| Formula | Symmetry | Case | Theory | Remark | Result |
|---|---|---|---|---|---|
| β-silicon nitride | - | oxygen substitutional on nitrogen adjacent to an interstitial oxygen atom, N site, CN = 3 (Si), d_avg = 1.74 Å, M = 1 μB (q = -2), 0 μB (q = -3) | DD-r²SCAN | one charge is never the lowest (negative U); one vibration describes it poorly; such barriers missed their lab check, and real ones can be far lower | classical capture barrier from the configuration-coordinate curves (electron capture at charge -2) 0.08 eV; Marcus capture barrier (electron capture at charge -2) 0.02 eV; Marcus capture barrier (hole capture at charge -3) 1.49 eV |
| zinc-blende silicon carbide | - | beryllium substitutional on silicon, total magnetic moment 1 μB for q = -1 and 0 μB for q = -2 | r2SCAN | such barriers missed their lab check, and real ones can be far lower | classical capture barrier from the configuration-coordinate curves (electron capture at charge -1) 0.01 eV |
| monoclinic gallium(III) oxide | - | calcium substitutional on gallium, Ga site, CN = 6 (O), d_avg = 2.00 Å, M = 1 μB (q = 0), 0 μB (q = -1) | HISS | such barriers missed their lab check, and real ones can be far lower | classical capture barrier from the configuration-coordinate curves (electron capture at charge 0) 1.00 eV; Marcus capture barrier (electron capture at charge 0) 1.17 eV |
| bixbyite In2O3 | Ia-3 | vacancy of In next to a vacancy of O, on the In site with 6 O neighbours at a mean 2.19 Å, net spin 2 μB at charge +3 and 1 μB at charge +2 | HSE06 | the same atoms are lower as another defect; the host also self-traps holes; such barriers missed their lab check, and real ones can be far lower | classical capture barrier from the configuration-coordinate curves (hole capture at charge +2) 0.11 eV; Marcus capture barrier (hole capture at charge +2) 0.11 eV |
| ordered Hf0.5Zr0.5O2 | Pc | antimony substitutional on hafnium, total magnetic moment 1 μB for q = -2 and 0 μB for q = -3, metastable configuration at q = -3 | r2SCAN | one charge is never the lowest (negative U); the same atoms are lower as another defect; from an extrapolated curve; such barriers missed their lab check, and real ones can be far lower | classical capture barrier from the configuration-coordinate curves (electron capture at charge -2) 0.24 eV; Marcus capture barrier (electron capture at charge -2) 0.19 eV |
| bixbyite yttria | - | zirconium substitutional on yttrium, Y sublattice position coordinated by 6 O atoms, mean separation 2.28 Å, total spin magnetization 1 μB (charge state 0), 0 μB (charge state -1), metastable state of the -1 defect | DD-r²SCAN | a lower electronic state was found; such barriers missed their lab check, and real ones can be far lower | classical capture barrier from the configuration-coordinate curves (electron capture at charge 0) 0.08 eV; Marcus capture barrier (electron capture at charge 0) 0.07 eV |
| alpha-aluminum oxide | R-3c | oxygen divacancy, total magnetic moment 0 μB for q = +2 and 1 μB for q = +1 | HSE06 | such barriers missed their lab check, and real ones can be far lower | classical capture barrier from the configuration-coordinate curves (electron capture at charge +2) 2.46 eV; Marcus capture barrier (electron capture at charge +2) 2.29 eV; classical capture barrier from the configuration-coordinate curves (hole capture at charge +1) 1.60 eV; Marcus capture barrier (hole capture at charge +1) 1.53 eV |
| o-hafnia | Pca21 | nitrogen substitutional on oxygen, O site, CN = 3 (Hf), d_avg = 2.10 Å, M = 0 μB (q = +1), 1 μB (q = 0) | DD-r²SCAN | a lower electronic state was found; the carrier changes its orbital on the way; one vibration describes it poorly; such barriers missed their lab check, and real ones can be far lower | classical capture barrier from the configuration-coordinate curves (hole capture at charge 0) 0.02 eV |
| α-quartz silicon dioxide | P3221 | carbon substitutional on oxygen adjacent to a vacancy on the oxygen sublattice, total magnetic moment 1 μB for q = -1 and 0 μB for q = -2 | r2SCAN | such barriers missed their lab check, and real ones can be far lower | classical capture barrier from the configuration-coordinate curves (electron capture at charge -1) 0.02 eV; Marcus capture barrier (electron capture at charge -1) 0.02 eV |
| wurtzite GaN | P63mc | Fe on Ga's site next to a vacancy of Ga, net spin 6 μB at charge -2 and 5 μB at charge -3, in a metastable form at charge -3 | HISS | the spin is unsure; such barriers missed their lab check, and real ones can be far lower | classical capture barrier from the configuration-coordinate curves (electron capture at charge -2) 0.15 eV; Marcus capture barrier (electron capture at charge -2) 0.17 eV; Marcus capture barrier (hole capture at charge -3) 1.28 eV |
| MgO | Fm-3m | Cu on Mg's site, net spin 1 μB at charge 0 and 0 μB at charge -1 | HISS | from an extrapolated curve; such barriers missed their lab check, and real ones can be far lower | classical capture barrier from the configuration-coordinate curves (hole capture at charge -1) 1.55 eV |
| monoclinic ZrO2 | P21/c | Se on O's site, on the O site with 3 Zr neighbours at a mean 2.09 Å, net spin 0 μB at charge +2 and 1 μB at charge +1, in a metastable form at charge +2 | HISS | it has rearranged away from the named sites; one charge is never the lowest (negative U); the host also self-traps holes; such barriers missed their lab check, and real ones can be far lower | classical capture barrier from the configuration-coordinate curves (hole capture at charge +1) 0.21 eV; Marcus capture barrier (hole capture at charge +1) 0.15 eV |
| 2H-aluminum nitride | - | cobalt substitutional on aluminum, total magnetic moment 4 μB for q = 0 and 3 μB for q = -1 | DD-r²SCAN | from an extrapolated curve; such barriers missed their lab check, and real ones can be far lower | classical capture barrier from the configuration-coordinate curves (hole capture at charge -1) 1.20 eV |